First-principles data

Compound	Symmetry	Case	Functional	Remark	Result
2H-MoS2 (P63/mmc) with Cl on 6.25% of the S sites (2.3×10²¹ cm⁻³)	-	bulk layered crystal, periodic array of neutral dopants, at the undoped r2SCAN+rVV10 lattice, site symmetry 3m, no spin-orbit coupling	LAK on r2SCAN+rVV10 geometries	not checked against measurements; another form is close in energy, and other methods may prefer it; its carriers are neither clearly free nor bound; the conduction band edge is ill-defined	shift on doping of the fourth-lowest level into which the conduction band edge splits (majority spin) 0.085 eV; spectral weight of the fourth-lowest level into which the conduction band edge splits (majority spin) 15 %; shift on doping of the fifth-lowest level into which the conduction band edge splits (majority spin) 0.347 eV; spectral weight of the fifth-lowest level into which the conduction band edge splits (majority spin) 7 %
metal–ferroelectric–metal stack (P4mm PbZr0.5Ti0.5O3 (001) film, TiC (001) electrodes, short-circuited)	-	17 cation planes thick, ending in (Zr,Ti)O2, ordered alloy, rock-salt TiC strained to fit the film, abrupt single-domain model	PBEsol on r2SCAN+rVV10 geometries	not checked against measurements; the electrode is strained by up to 7.7%; carriers spilled into the film in r2SCAN+rVV10, so barriers and fields reflect a pinned band edge, not the interface	out-of-plane electric field in the film (negative if it opposes the polarization) -3.2 MV/cm
monoclinic HfO2	P21/c	S on O's site next to W on Hf's site, charge +1, spin 1/2, on the O site with 4 Hf at a mean 2.20 Å, about C1 symmetry, nucleus: Hf with 7 O at 2.03 to 2.25 Å, 3.27 Å from the atom with the most spin, mean of 2 alike	r2SCAN on HSE06 geometries	hardly checked against measurements for such a metal; the isotropic part lacks core polarization	isotropic ¹⁷⁷Hf hyperfine coupling a 8.66 MHz; axial ¹⁷⁷Hf hyperfine coupling b (A∥ = a + 2b) 0.68 MHz
MgO	Fm-3m	Tc on Mg's site, net spin 3 μB at charge +2 and 2 μB at charge +1	hybrid DFT (HSE06)	the carrier changes its orbital on the way; such barriers missed their lab check, and real ones can be far lower	Marcus capture barrier (electron capture at charge +2) 1.25 eV; classical capture barrier from the configuration-coordinate curves (hole capture at charge +1) 0.70 eV; Marcus capture barrier (hole capture at charge +1) 0.65 eV
gas-phase ligand exchange Cu(P(CH3)3)Cp + AlCl3 → Cu(P(CH3)3)Cl + AlCpCl2	-	-	collision-limit rate theory on PBE0-D3(BJ)//ωB97X-D3(BJ)	not checked against measurements; no saddle was found, and the real rate may be far lower; the pair may be trapped as a complex	log10 of an upper bound on the rate constant in cm³ molecule⁻¹ s⁻¹ (100 °C, high-pressure limit) -9.6; log10 of an upper bound on the rate constant in cm³ molecule⁻¹ s⁻¹ (200 °C, high-pressure limit) -9.6; log10 of an upper bound on the rate constant in cm³ molecule⁻¹ s⁻¹ (300 °C, high-pressure limit) -9.6; log10 of an upper bound on the rate constant in cm³ molecule⁻¹ s⁻¹ (400 °C, high-pressure limit) -9.5
Si/Ti-terminated (131) surface of C54-type TiSi2 containing one In-on-Ti point defect 4.6 Å deep	-	unit cell with a < b < c	rev-vdW-DF2	this method missed its lab check on pure metals	substitution energy (In taken from gaseous InH3 minus 3/2 H2, Ti returned to solid Ti) 1.67 eV
wurtzite GaN	P63mc	Be on Ga's site next to a vacancy of Ga, charge -1, spin 3/2, about C1 symmetry, nucleus: Be with 4 N at 1.76 to 1.82 Å, part of the defect, 1.76 Å from the atom with the most spin	r2SCAN on HSE06 geometries	-	isotropic ⁹Be hyperfine coupling a 1.71 MHz; axial ⁹Be hyperfine coupling b (A∥ = a + 2b) -0.37 MHz; quadrupole coupling eQVzz/h of ⁹Be -0.15 MHz; net spin on the atom (in its Voronoi cell) -0.006 electrons
association complex formed by Pt(CH2CHCH2)2 and Ga(CH3)3 in the gas phase before they exchange ligands to yield Pt(CH2CHCH2)(CH3) and Ga(CH2CHCH2)(CH3)2	-	spin multiplicity 1	ωB97X-D3(BJ)	-	entropy at 298 K and 1 bar relative to the separated reactants -183.2 J/(mol K); Pt-Ga distance (additional bond between the two reactants) 2.78 Å; Pt-Ga Mayer bond order (additional bond between the two reactants) 0.26; total Hirshfeld charge on the first reactant's atoms 0.24 e
zinc-blende ZnS	F-43m	Cu on Zn's site, charge -1, atom: Zn with 4 S at 2.30 to 2.35 Å, 3.8 Å from the defect	r2SCAN ΔSCF	such values missed their lab check, which had only other elements	core-level Zn 2p binding-energy shift (relative to the perfect crystal) -0.47 eV; initial-state part of the Zn 2p shift (relative to the perfect crystal) -0.46 eV; final-state (screening) part of the Zn 2p shift (relative to the perfect crystal) -0.01 eV
trigonal tantalum heminitride (Ta2N)	P-31m	sodium diffusing by the vacancy mechanism, substitutional on the Ta site, paired with a Ta vacancy, chemical potentials limited by the elemental phases or spontaneous vacancy formation, competing compounds neglected	optB86b-vdW on r2SCAN geometries	the same calculation in r2SCAN missed its lab check; diffusion in real samples may be far faster	activation energy of diffusion with equilibrium vacancies (Ta-rich) 6.35 eV; activation energy of diffusion with equilibrium vacancies (N-rich) 4.80 eV
Ir(acac)3 on Ir(211) with 2.2 preadsorbed Si atoms per nm²	-	1.82 nm² cell, acac: acetylacetonate	optB88-vdW//rev-vdW-DF2	the same calculation in rev-vdW-DF2 missed its lab check on clean surfaces	adsorption energy (negative if bound) -2.95 eV; change in adsorption energy from the clean surface (positive if weaker) 0.38 eV
SiH3Cl* → SiH2Cl* + H* step on Co/Si-terminated CoSi(100) carrying 0.6 preadsorbed 1,4-diisopropyl-1,4-diazabutadiene (iPr-dad) ligands per nm²	-	1.56 nm² cell, iPr-dad: 1,4-diisopropyl-1,4-diazabutadiene	harmonic transition-state theory on RPBE//rev-vdW-DF2	it may split as it lands	log10 of the forward rate constant in s⁻¹ (200 °C) 10.3; log10 of the forward rate constant in s⁻¹ (300 °C) 10.9; log10 of the forward rate constant in s⁻¹ (400 °C) 11.3
hexagonal elemental ruthenium (Ru)	P63/mmc	H_i–S_Ru defect pair, periodic simulation cell of 96 sites	DFT (r2SCAN)	not checked against measurements; only an order of magnitude, with no vibrational entropy	log10 of the equilibrium pairing constant (the pairs' concentration over the product of the lone atoms', all per host atom, in dilute solution at 100 °C) 4.0; log10 of the equilibrium pairing constant (the pairs' concentration over the product of the lone atoms', all per host atom, in dilute solution at 400 °C) 2.5
rhombohedral lanthanum aluminium oxide	-	molybdenum in an interstitial position (Mo_i), using elemental reference phases for the atomic chemical potentials	r2SCAN with HSE06 band edges	a lower state may be missing; not checked against measurements	formation energy with Fermi level in mid gap 8.48 eV; most stable charge with Fermi level in mid gap 2 e
a shorted capacitor of polar (Pca21) Hf0.5Zr0.5O2 (111) between Ru(0001) electrodes	-	6 cation planes thick, ordered alloy, hcp Ru strained to fit the film, single domain, polarization counted from cubic fluorite, with Ga in place of all the outermost cations and 1/2 O removed for each outermost cation at its top interface, polarized toward the top interface, at the interface that the polarization points away from	r2SCAN+rVV10	not checked against measurements; an interface reacted	areal density of contacts from the film's O to the electrode's Ru 11.0 per nm²; shortest length of contacts from the film's O to the electrode's Ru 1.98 Å; mean length of contacts from the film's O to the electrode's Ru 2.17 Å; areal density of contacts from the film's Zr to the electrode's Ru 17.7 per nm²; shortest length of contacts from the film's Zr to the electrode's Ru 2.99 Å; mean length of contacts from the film's Zr to the electrode's Ru 3.47 Å
sixfold-coordinated site on GaF3(01-12)	-	reaction Ga* + 3 F* + 3 SiBr4(g) → Ga vacancy + GaBr3(g) + 3 SiFBr3(g) at a top Ga atom (originally bonded to 6 F), in-plane supercell area: 2.01 nm2	ωB97M-V//r2SCAN+rVV10	r2SCAN+rVV10 missed its lab check on which materials etch	overall reaction energy per atom removed 1.19 eV